First-principles data

| Crystal | Space group | Method | Density [g/cm^3] | Energy relative to competing phases [meV/atom] | Atomization energy per atom [eV/atom] |
|---|---|---|---|---|---|
| K₂PdTe₂ | Immm | r2SCAN+rVV10 | 4.57 | -33 | 3.18 |